{"formula": "ordered Mg2NBr0.5I0.5", "sg": "R-3m, rhombohedral", "xc": "DFT-LDA", "direction-averaged hole mass m_h (harmonic mean) [m0]": 0.328}
{"formula": "MgHfO3", "sg": "Cmcm, orthorhombic", "xc": "DFT (PBEsol)", "direction-averaged hole mass m_h (harmonic mean) [m0]": 0.838}
{"formula": "SnGeBi2Te5", "sg": "R3m, rhombohedral", "xc": "r2SCAN+rVV10", "direction-averaged hole mass m_h (harmonic mean) [m0]": 0.245}
{"formula": "Sr2Mn2OS2F2", "sg": "I4/mmm, tetragonal", "xc": "HISS", "remark": "doubtful", "direction-averaged hole mass m_h (harmonic mean) [m0]": 1.700}
{"formula": "CsKRb2Na4Te4", "sg": "I4mm", "xc": "r2SCAN+D4", "remark": "doubtful", "direction-averaged hole mass m_h (harmonic mean) [m0]": 1.108}
{"formula": "Zn2SeTe", "sg": "P3m1", "xc": "DFT-LDA", "direction-averaged hole mass m_h (harmonic mean) [m0]": 0.232}
{"formula": "CuMg2As2O8", "sg": "P-1, triclinic", "xc": "DFT (PBEsol)", "remark": "doubtful", "direction-averaged hole mass m_h (harmonic mean) [m0]": 3.678}
{"formula": "SbP3S2Se4", "sg": "Cm, monoclinic", "xc": "r2SCAN+D3(BJ)", "remark": "doubtful: the gap is so narrow that the bands may be inverted", "direction-averaged hole mass m_h (harmonic mean) [m0]": 0.357}
{"formula": "Ca3SbIBr2", "sg": "P4/mmm, tetragonal", "xc": "rMS-RPBEl", "direction-averaged hole mass m_h (harmonic mean) [m0]": 0.388}
{"formula": "LaBS3", "sg": "C2/m, monoclinic", "xc": "r2SCAN+D3(BJ)-ATM+SOC", "remark": "doubtful", "direction-averaged hole mass m_h (harmonic mean) [m0]": 0.703}
{"formula": "ordered PbSnSe0.5Te1.5", "sg": "R-3m, rhombohedral", "xc": "HSE06 hybrid DFT", "remark": "doubtful", "direction-averaged hole mass m_h (harmonic mean) [m0]": 0.081}
{"formula": "CaMgSe2", "sg": "R-3m, rhombohedral", "xc": "DFT-LDA", "direction-averaged hole mass m_h (harmonic mean) [m0]": 0.371}
{"formula": "BaSnWO6", "sg": "P312", "xc": "DFT-LDA", "direction-averaged hole mass m_h (harmonic mean) [m0]": 1.935}
{"formula": "SbGa3Se4Te2", "sg": "Cm", "xc": "r2SCAN meta-GGA", "remark": "doubtful", "direction-averaged hole mass m_h (harmonic mean) [m0]": 0.815}
{"formula": "NaHSe", "sg": "P21/m", "xc": "r2SCAN meta-GGA", "remark": "doubtful", "direction-averaged hole mass m_h (harmonic mean) [m0]": 0.707}
{"formula": "K2PbGeBr6", "sg": "R3, rhombohedral", "xc": "DFT (PBEsol)", "direction-averaged hole mass m_h (harmonic mean) [m0]": 0.226, "Voigt–Reuss–Hill shear modulus [GPa]": 7.12, "aggregate Young's modulus Y (VRH) [GPa]": 19.30, "single-crystal elastic constant C11 [GPa]": 34.26, "single-crystal elastic constant C12 [GPa]": 20.29}